DFT results

At the LDA level, PbCd5Se6 [P-3m1] shows a heat of formation of -0.5 eV atom⁻¹.